- amorphous InGaZnO4 with 6.9 OH per nm², reaction O-H* + Ru(EtCp)2 → O-Ru(EtCp)* + EtCpH (Ru(EtCp)2 = bis(ethylcyclopentadienyl)ruthenium), 1.16 nm² cell: r²SCAN+rVV10 (remark: one patch of a glass that a learned potential made; the slab has a lower form) length of the new Ru-O bond in the product 2.21 Å